DFT results

1. AuScO [R-3m]: r2SCAN meta-GGA mass per unit volume 9.12 g cm⁻³, formation energy with respect to competing phases 144 meV atom⁻¹, cohesive energy 5.74 eV/atom
2. Zr₃CO₄ [P2₁/m]: r2SCAN+rVV10 mass per unit volume 5.98 g cm⁻³, formation energy with respect to competing phases 90 meV atom⁻¹, cohesive energy 7.65 eV/atom, density of states at the Fermi level 0.04 per eV per atom
3. Cu₃AsP [P4₂/nmc]: r2SCAN+rVV10 mass per unit volume 6.27 g cm⁻³, formation energy with respect to competing phases 110 meV atom⁻¹, cohesive energy 3.76 eV/atom, density of states at the Fermi level 0.50 per eV per atom
4. Ta₇Si [Cmcm]: r2SCAN meta-GGA mass per unit volume 15.29 g cm⁻³, formation energy with respect to competing phases 61 meV atom⁻¹, cohesive energy 7.73 eV/atom, density of states at the Fermi level 0.88 per eV per atom